DFT results

Task: estimate the transition-state theory on optB88-vdW//r²SCAN+rVV10 result for the reaction HfCl4 → HfCl3* + Cl* at a full inhibitor layer of trimethoxy(propyl)silane (bound by Si(nPr)(OMe)3 → SiC6H15O3* + ½ H2; 1.9 per nm²), less one molecule per cell, on bare Ru(0001) (1.57 nm² cell, gas at 10 Pa) (remark: not checked against measurements; with estimated vibrations).
Answer: Arrhenius activation energy Ea with the adsorbed state as initial state, T = 250 °C 0.38 eV, log10(k/s⁻¹) from the adsorbed state at 250 °C 9.5, lg(k_rev/s⁻¹), T = 250 °C 12.2 and lg(rf / s⁻¹) per site, reverse reaction excluded, T = 250 °C 4.1

Task: estimate the r²SCAN on PBEsol geometries result for randomly placed P atoms on W sites in W in Im-3m (N_defects/N_sites = 3.0/100).
Answer: density of states at the Fermi level 0.40 states/(eV atom)

Q: What does LAK on r²SCAN geometries give for an In atom (bonded to 6 O; 2.66 Å from the defect) at an O vacancy (charge 0; the missing O was bonded to 3 In and 1 Zn; nearest metals Zn at 1.5 Å, In at 2.0 Å, In at 2.4 Å, In at 2.7 Å and In at 3.4 Å) in amorphous InGaZnO_x (In/Ga/Zn molar ratio 3/1/2) (remark: such values missed their lab check, which had only other elements; a learned potential made the glass; includes a lasting rearrangement of the glass)?
A: The ¹¹⁵In nuclear quadrupole coupling constant (C_Q) is 106 MHz.

Task: estimate the ωB97M-V//ωB97X-D3(BJ) result for the reactant complex of the gas-phase abstraction Ru(cymene)(tmm) + OH → Ru(cyclo[C(CH(CH3)2)CHCHC(CH2)CHCH])(tmm) + H2O (doublet; cymene: p-cymene, tmm: trimethylenemethane) (remark: not checked against measurements).
Answer: ΔH_298 with respect to the isolated reactants -142.6 kJ/mol